Calculated properties

The (100) surface of SnPtO4 (Cmmm) (13.1 Å film) was studied in r2SCAN, where its EA equals 6.89 eV.

Cu11 La1 Ni1 (P-1, no. 2) was studied in r2SCAN, where its N(E) within ~0.4 eV of E_F equals 0.358 states/eV per atom.

The (11-20) surface plane of Li2 Na2 P2 Sr1 (R-3m, no. 166) (slab thickness = 11.1 Å) was studied in rev-vdW-DF2, where its EA equals 2.91 eV.

Co2 Mg1 Zr1 (Fm-3m, no. 225) was studied in PBEsol, where its elastic constant C44 equals 79.14 GPa, its ν (Hill average) equals 0.288, its polycrystalline longitudinal sound velocity equals 5.919 km/s, its transverse acoustic velocity v_T in polycrystalline form equals 3.231 km/s and its elastic-constant Debye temperature T_D equals 444.0 K.

Within optB88-vdW, the (001) surface plane of Bi2 Pd4 Sr1 (P42/mnm, no. 136) (slab thickness = 10.9 Å) is found to have a N(E) within ~0.2 eV of E_F of 0.667 states/eV per atom.

Within r2SCAN, the neutral point defect v_Ca in Ca1 Pd1 Y2 (P4/mmm, no. 123) (32-atom simulation cell) is found to have a N(E) within ~0.4 eV of E_F of 0.971 states/eV per atom.

The (010) surface plane of Ag1 Al1 S2 (Pna21, no. 33) (slab thickness = 11.8 Å) was studied in HSE06, where its ionization potential (IP) equals 6.82 eV.

A sheet of WMo2S4Te2 (Cm) (1 layer) was studied in HSE06+D3, where its computed smallest direct gap equals 2.037 eV.

Within r2SCAN, the neutral point defect O_i in Fe4 Pt1 Rh1 (F-43m, no. 216) (24-atom simulation cell) is found to have a largest displacement magnitude among host-lattice atoms of 0.412 Å.

The (110) surface plane of Br6 Fr2 Nb1 (Fm-3m, no. 225) (slab thickness = 11.4 Å) was studied in r2SCAN, where its avg. NN distance r_NN equals 2.853 Å, its distance between the top and bottom atomic planes of the slab equals 11.36 Å and its closest atom–atom distance equals 2.548 Å.

Within revTPSS, the (100) surface plane of Pb4 S1 Se4 Sn1 (I4/m, no. 87) (slab thickness = 19.1 Å) is found to have an ionization potential (IP) of 4.52 eV.

The (001) surface plane of monoclinic MnGeO3 (slab thickness = 10.3 Å) was studied in HSE06 (remark: not the ground state), where its ionization potential (IP) equals 6.07 eV.